Simulation summary

Task: estimate the r²SCAN result for La2S2Te (Immm).
Answer: calculated Eg 2.31 eV

Q: What does LDA give for SiTe2 (I-42d) (at 6 GPa)?
A: The calculated Eg is 0.00 eV.